We ran GGA-PBEsol on V3Se3S (Cm) (remark: doubtful: it relaxed to a cell whose proportions differ from the given one's by over 8%) and found that its volume is 16.5 Å³ per atom.